Computed values

- orthorhombic B4Fe, (010)-oriented surface, t_film = 7.9 Å: r2SCAN (remark: doubtful: it includes the strain energy of another functional's geometry) surface energy 3.70 J/m²
- CuMg5 [No. 189], (10-10)-oriented surface, t_film = 18.4 Å: LDA (remark: doubtful: it includes the strain energy of another functional's geometry) surface energy 0.88 J/m²
- Nb2Te3 [No. 11], (010)-oriented surface, t_film = 7.2 Å: optPBE-vdW (remark: doubtful: it includes the strain energy of another functional's geometry) surface energy 0.76 J/m²
- VPdS2 [P-6m2], (11-20) surface, 9.2 Å film: WC (remark: doubtful: it includes the strain energy of another functional's geometry) surface energy 1.15 J/m²
- AsCaCu [No. 189], (10-10)-oriented surface, t_film = 5.8 Å: PBEsol surface energy 1.12 J/m²
- Y2IrGe [P21/m], (100) surface, 10.7 Å film: LDA (remark: doubtful: it includes the strain energy of another functional's geometry) surface energy 1.27 J/m²
- CrV5W4 [No. 123], (110)-oriented surface, t_film = 4.3 Å: HSE06 (remark: doubtful: it includes the strain energy of another functional's geometry) surface energy 3.32 J/m²
- Pb6S5 [No. 12], (110)-oriented surface, t_film = 17.6 Å: HSE03 (remark: doubtful: it includes the strain energy of another functional's geometry) surface energy 0.25 J/m²
- N4YZr4 [No. 87], (001)-oriented surface, t_film = 6.8 Å: HISS (remark: doubtful: it includes the strain energy of another functional's geometry) surface energy 1.57 J/m²
- fcc Ru, (110)-oriented surface, t_film = 4.0 Å: r2SCAN surface energy 2.96 J/m²
- Mn4CuAl5 [P4/mmm], (110) surface, 3.9 Å film: MACE-MPA-0 (machine-learned potential) surface energy 1.69 J/m²
- MgCdZnTe3 [Imm2], (010) surface, 8.9 Å film: HSE06 surface energy 0.27 J/m²
- F3HMgRb2 [No. 71], (100)-oriented surface, t_film = 4.0 Å: r²SCAN+rVV10 surface energy 0.43 J/m²
- NaCaP [F-43m], (110) surface, 4.7 Å film: HSE06 surface energy 0.57 J/m²
- RhCu5 [C2/m], (010) surface, 3.6 Å film: GAM (remark: doubtful: it includes the strain energy of another functional's geometry) surface energy 1.56 J/m²
- CrMnIrSi [F-43m], (110) surface, 8.2 Å film: r2SCAN (remark: doubtful: it includes the strain energy of another functional's geometry) surface energy 2.22 J/m²
- C2Hf4N3Zr [No. 12], (100)-oriented surface, t_film = 14.0 Å: PBEsol surface energy 3.12 J/m²
- Au2Cu [No. 139], (001)-oriented surface, t_film = 16.5 Å: r2SCAN surface energy 0.83 J/m²
- chalcopyrite AlLiTe2, (110)-oriented surface, t_film = 6.7 Å: r2SCAN surface energy 0.40 J/m²
- InRuScZr [No. 99], (110)-oriented surface, t_film = 4.5 Å: r²SCAN+SOC (remark: doubtful: it includes the strain energy of another functional's geometry) surface energy 1.45 J/m²
- XA-type CoGaMn2, (110)-oriented surface, t_film = 6.0 Å: HSE06 (remark: doubtful: it includes the strain energy of another functional's geometry) surface energy 1.28 J/m²
- ZrNiCuAl [P-6m2], (11-20) surface, 4.1 Å film: HSE06 (remark: doubtful: it includes the strain energy of another functional's geometry) surface energy 1.90 J/m²
- BiCuMnSe3 [No. 11], (100)-oriented surface, t_film = 15.1 Å: MACE-MPA-0 (machine-learned potential) (remark: not the ground state) surface energy 0.12 J/m²
- AuRbS2Se [No. 15], (100)-oriented surface, t_film = 12.1 Å: LDA (remark: doubtful: it includes the strain energy of another functional's geometry) surface energy 0.33 J/m²
- In2ZrF6 [C2/m], (010) surface, 7.7 Å film: BEEF-vdW (remark: doubtful: it includes the strain energy of another functional's geometry) surface energy 0.15 J/m²
- AlInNSb [No. 156], (11-20)-oriented surface, t_film = 3.9 Å: PBEsol surface energy 0.25 J/m²
- CoRh5 [No. 164], (10-10)-oriented surface, t_film = 4.6 Å: PET-OMat-S (machine-learned potential) surface energy 2.29 J/m²
- V4Ru4Ir5 [I4/m], (100) surface, 14.5 Å film: r2SCAN (remark: doubtful: it includes the strain energy of another functional's geometry) surface energy 3.33 J/m²
- BaIr2Sn2 [No. 129], (100)-oriented surface, t_film = 4.5 Å: PET-MAD-S 1.6 (machine-learned potential) surface energy 0.81 J/m²
- Ti3W2Zn [P4/mmm], (110) surface, 9.0 Å film: r2SCAN surface energy 2.39 J/m²
- Nb2W [No. 139], (001)-oriented surface, t_film = 19.4 Å: HSE06 (remark: doubtful: it includes the strain energy of another functional's geometry) surface energy 2.61 J/m²
- GePtRu3Si3 [No. 99], (110)-oriented surface, t_film = 4.2 Å: HSE06 (remark: doubtful: it includes the strain energy of another functional's geometry) surface energy 1.32 J/m²